Computed values

| Compound | Symmetry | Case | Theory | Remark | Result |
|---|---|---|---|---|---|
| O1-nickel dioxide | P-3m1, no. 164 | +1% biaxial strain parallel to (0001), zero out-of-plane strain | DFT (LDA) | - | energy relative to the unstrained cell 2.874 meV/atom; mean in-plane stress, positive in tension 4.958 GPa |
| IrRuO4 | P21/c, no. 14 | -4.5% (001) biaxial strain | MACE-MPA-0 (machine-learned potential) | - | energy relative to the unstrained cell 60.07 meV/atom; mean in-plane stress, positive in tension -21.50 GPa |
| Ni3PtGeSi3 | Pm, no. 6 | +2.4% uniaxial strain parallel to [010] | MACE-MPA-0 (machine-learned potential) | - | energy relative to the unstrained cell 1.656 meV/atom; uniaxial stress, positive in tension 1.691 GPa |
| NiCuAl | P3m1 | +1.2% biaxial strain in the (10-10) plane | DFT-PBE | doubtful: it includes the strain energy of another functional's geometry | energy relative to the unstrained cell -3.300 meV/atom |